DFT results

## (010)-oriented CoPtGeSi surface (space group Pmc21, #26), d_slab = 12.1 Å
PBEsol results
work function Φ: 4.7 eV